Simulation summary

Calculations on a pseudobrookite TiGa2O5(0 1 1) slab with r2SCAN yield a VBM depth below vacuum of 7.1 eV.